r2SCAN+rVV10 run on CuAg2PO4 (P21/c, no. 14) finished: atomic volume = 12.7 A^3/atom